| formula | symmetry | case | theory | remark | result |
|---|---|---|---|---|---|
| Cd2Ge2As3P(11-1) | C2 | top layer CdAs, then Ge, from the bulk band edges | HSE | - | electron affinity χ 4.33 eV |
| α-GaAsO4 | - | gallium-on-arsenic antisite defect | r²SCAN with HSE06 band edges | - | (-1/-2) defect level above the top of the valence band 3.25 eV; (-1/-2) defect level below the bottom of the conduction band 2.16 eV |
| CsAsSe2 | Pbca | cesium interstitial | HSE | further charges may be stable | (+1/0) defect level above the top of the valence band 1.35 eV; (+1/0) defect level below the bottom of the conduction band 0.65 eV |
| Mg8Pd2Zn(100) | C2/m | top layer a half-occupied layer of Zn, then Mg | r²SCAN | - | surface energy γ 0.99 J/m2 |
| AgBi2Se3Cl | P21/m | Pb on Bi's site, site 2e at 0.19 0.25 0.93 | HSE | - | (0/-1) defect level above the top of the valence band 0.00 eV; (0/-1) defect level below the bottom of the conduction band 1.10 eV |
| La3SbSe6(021) | Cmc21 | top layer Se, then Sb, from the bulk band edges | HSE | - | ionisation energy 5.32 eV |
| ZrS1.5Te1.5 | P21/m | disordered solid solution | HSE | - | gap from the valence-band maximum to the conduction-band edge at zone-boundary k = (0, 0, 0.5) 0.80 eV; energy of the lowest conduction band near the k-point (0.11, 0, −0.3) above the valence-band top 0.88 eV; energy of the lowest conduction band near the k-point (0.22, 0, −0.02) above the valence-band top 1.08 eV |
| Zr2WO4(PO4)2 | Pbcn | Al on Zr's site | r²SCAN with HSE06 band edges | further charges may be stable | (0/-1) defect level above the top of the valence band 1.81 eV; (0/-1) defect level below the bottom of the conduction band 3.47 eV |
| monoclinic HfO2 | P21/c | Ca on Hf's site next to Sr on Hf's site | HSE | shallow levels aren't counted | min. stable charge state -4 e |
| YMo2SbO9 | C2/c | fluorine atom occupying an oxygen lattice site, 8f (0.08, 0.01, 0.9), growth conditions giving the lowest defect formation energy | r²SCAN with HSE06 band edges | - | E_form at the VBM (q = +1) -1.49 eV; E_form at the VBM (q = 0) 1.17 eV; E_form at the VBM (q = -1) 4.90 eV |
| Cd4ZnTe5 | R3m | interstitial Cd | HSE | - | (+2/+1) defect level above the top of the valence band 1.24 eV; (+2/+1) defect level below the bottom of the conduction band 0.33 eV; (+1/0) defect level above the top of the valence band 1.33 eV; (+1/0) defect level below the bottom of the conduction band 0.24 eV |
| A15 Nb3Si | Pm-3n | (211) surface, ending in Nb over NbSi | r²SCAN | - | direction-averaged surface stress (tensile positive) 1.9 N/m |